RbAg3CdC6N6 (P312, no. 149) was studied in r2SCAN meta-GGA, where its density equals 3.15 g/cm3, its ΔE vs. competing phases equals 312 meV per atom and its cohesive energy equals 4.78 eV atom⁻¹.
Within r2SCAN meta-GGA, TiLiB4 (P6/mmm, no. 191) is found to have a calculated E_gap of 0.00 eV.
Rh4Co3Li (P4/mmm, no. 123) was studied in r2SCAN meta-GGA, where its magnetization M equals 1.36 μ_B/atom.
BeTiN2 (P3m1) was studied in the RPA on the volume (on PBEsol's orbitals), where its volume in the random-phase approximation equals 8.86 Å^3/atom.
Tl3InCl6 (P21/c) was studied in HSE06 hybrid DFT, where its calculated E_gap equals 3.87 eV.
Within r2SCAN meta-GGA, MgK2Ge4 (Fddd, no. 70) is found to have a calculated minimum direct band gap of 1.59 eV.
Fe3Cd2MgO8 (C2/m, no. 12) was studied in r2SCAN+U, where its formation energy from the elements equals -1.70 eV atom⁻¹.
Within r2SCAN meta-GGA, AlMn2Si (I4/mmm, no. 139) is found to have a density of 5.32 g/cm3, a ΔE vs. competing phases of 33 meV per atom, a cohesive energy of 3.99 eV atom⁻¹ and a Fermi-level density of states of 0.62 per eV per atom.
Within DFT (PBE), Co3FeY2 (P63/mmc, no. 194) is found to have a largest local moment of 2.37 Bohr magnetons, a μ_0M_s of 0.61 T, an absolute spin polarisation at the Fermi level of 56 % and an energy of the lowest non-ferromagnetic order relative to the ferromagnetic state of 12 meV per magnetic atom.
CuK3O3 (Cmcm, no. 63) was studied in r2SCAN meta-GGA, where its formation energy from the elements equals -1.17 eV atom⁻¹.
Rb2GeBr6 (Fm-3m, no. 225) was studied in r2SCAN meta-GGA, where its density equals 4.08 g/cm3, its ΔE vs. competing phases equals 21 meV per atom and its cohesive energy equals 2.74 eV atom⁻¹.
Si7P3H13 (P1) was studied in r2SCAN meta-GGA, where its calculated minimum direct band gap equals 3.20 eV.
Within DFT (PBE), PrAlO3 (Pm-3m) (no spin) is found to have an elastic shear modulus of 136 GPa and a Young's modulus of elasticity of 330 GPa.
Within r2SCAN+rVV10, LiNiRuF6 (R3) is found to have a calculated E_gap of 0.89 eV.
Ta3Nd2LaO12 (P21, no. 4) was studied in r2SCAN+rVV10, where its B0 equals 166 GPa.
Within r2SCAN0, lithium hexafluorosilicate (Li2SiF6) (P312, no. 149) is found to have a calculated E_gap of 12.51 eV.